Q: What does rev-vdW-DF2 give for solid Sc(acac)3 (molecular crystal, space group Pbca, 8 formula units per primitive cell, hypothetical packing copied from the V analogue) (remark: this method missed its lab check on differences between like compounds; probably too high, as the crystal has no thermal expansion or disorder; a very soft mode may overstate the entropy and pressure)?
A: The solid-to-vapor entropy change at 1 bar and 298 K is 290 J/(mol K).

Task: estimate the rev-vdW-DF2 result for the sublimation 1/4 Cu4(C3H9O3P)4(O2CCF3)4(s) → CuC5F3H9O5P(g) (C3H9O3P has SMILES COP(OC)OC) (molecular crystal, space group P-1, 2 formula units per primitive cell, an ordered model of a disordered crystal) (remark: this method missed its lab check on differences between like compounds; probably too high, as the crystal has no thermal expansion or disorder; a very soft mode may overstate the entropy and pressure).
Answer: solid-to-vapor entropy change at 1 bar and 298 K 257 J/(mol K)

Q: What does rev-vdW-DF2 give for the sublimation Zn4(dmae)4(Me)4(s) → Zn4(dmae)4(Me)4(g) (molecular crystal, space group P42/n, 2 formula units per primitive cell) (remark: this method missed its lab check on differences between like compounds; probably too high, as the crystal has no thermal expansion or disorder)?
A: The solid-to-vapor entropy change at 1 bar and 298 K is 240 J/(mol K).

Q: What does rev-vdW-DF2 give for solid In(Me)3 (molecular crystal, space group R3) (remark: this method missed its lab check on differences between like compounds; probably too high, as the crystal has no thermal expansion or disorder; a very soft mode may overstate the entropy and pressure)?
A: The solid-to-vapor entropy change at 1 bar and 298 K is 180 J/(mol K).

Task: estimate the rev-vdW-DF2 result for solid Cu(C7H10)(C5F7O2) (C7H10 has SMILES C=C(C)C#CCC, C5F7O2 has SMILES O=C(C(F)=C([O-])C(F)(F)F)C(F)(F)F) (molecular crystal, space group P21/c, 4 formula units per primitive cell) (remark: this method missed its lab check on differences between like compounds; probably too high, as the crystal has no thermal expansion or disorder).
Answer: solid-to-vapor entropy change at 1 bar and 298 K 249 J/(mol K)

Task: estimate the rev-vdW-DF2 result for solid-phase GeH4 (molecular crystal, space group P212121, 4 formula units per primitive cell) (remark: this method missed its lab check on differences between like compounds; probably too high, as the crystal has no thermal expansion or disorder).
Answer: solid-to-vapor entropy change at 1 bar and 298 K 108 J/(mol K)

Task: estimate the rev-vdW-DF2 result for the volatilization of 2 formula units of crystalline CdCl2 as one Cd2Cl4 molecule (layered structure, space group R-3m, 1 formula unit per primitive cell) (remark: this method missed its lab check on differences between like compounds; probably too high, as the crystal has no thermal expansion or disorder).
Answer: solid-to-vapor entropy change at 1 bar and 298 K 232 J/(mol K)

Q: What does rev-vdW-DF2 give for solid Co(iPr-amd)2 (molecular crystal, space group C2/c, 2 formula units per primitive cell, an ordered model of a disordered crystal) (remark: this method missed its lab check on differences between like compounds; probably too high, as the crystal has no thermal expansion or disorder)?
A: The solid-to-vapor entropy change at 1 bar and 298 K is 282 J/(mol K).